1. TiC [Fm-3m, #225], Sb-on-C substitution: r2SCAN Bader charge of Sb -0.56 e, magnetic moment of Sb 0 μB, relaxation volume 20.2 Å³, shortest Sb-Ti distance 2.43 Å, shortest Sb-C distance 3.09 Å
2. IrO2 [P42/mnm], Sb migration by the interstitial mechanism: r2SCAN (remark: a structure wasn't relaxed in its final electronic state) Bader charge of Sb (at the transition state) 1.78 e, magnetic moment of Sb (at the transition state) 0 μB, relaxation volume (at the transition state) 16.4 Å³, shortest Sb-O distance (at the transition state) 2.19 Å, shortest Sb-Ir distance (at the transition state) 2.49 Å
3. α-cristobalite SiO2(101) surface with 4.9 single silanol groups per nm², Sb atom (in C2H7NSSb; bonded to N and S, and to O of the surface) of the adsorbed product of the step O-Sb(NMe2)2* + H2S → O-Sb(NMe2)(SH)* + HNMe2 (earlier: Sb(NMe2)3 binds at O-H and loses NMe2 as HNMe2), adsorbate coverage of 0.61 per nm²: r2SCAN on r2SCAN+rVV10 geometries (remark: the product may have lower forms) Bader charge of Sb (ground state) 1.61 e
4. HfN [Fm-3m, #225], Sb-on-Hf substitution: r2SCAN Bader charge of Sb 1.59 e, magnetic moment of Sb 0 μB, relaxation volume 6.5 Å³, shortest Sb-N distance 2.32 Å
5. TiSi2 [Cmcm], Sb migration by the vacancy mechanism, on Si's site, paired with a vacancy of Si, axes a < c < b: r2SCAN Bader charge of Sb (at the transition state) -0.46 e, magnetic moment of Sb (at the transition state) 0 μB, relaxation volume (at the transition state) 6.3 Å³, shortest Sb-Si distance (at the transition state) 2.64 Å, shortest Sb-Ti distance (at the transition state) 2.69 Å
6. ZrC [Fm-3m, #225], Sb-on-Zr substitution: r2SCAN Bader charge of Sb 1.65 e, magnetic moment of Sb 0 μB, relaxation volume 0.2 Å³, shortest Sb-C distance 2.35 Å
7. IrAl [Pm-3m, #221], Sb-on-Al substitution: r2SCAN Bader charge of Sb 0.93 e, magnetic moment of Sb 0 μB, relaxation volume 9.9 Å³, shortest Sb-Ir distance 2.63 Å, shortest Sb-Al distance 3.05 Å
8. substitutional Sb on the Zr site in amorphous Ru50Zr50, site-averaged: r2SCAN (remark: a learned potential made the glass) Bader charge of Sb -0.23 e, Bader volume of Sb 21.6 Å³, magnetic moment of Sb 0 μB, distance from Sb to its nearest atom 2.68 Å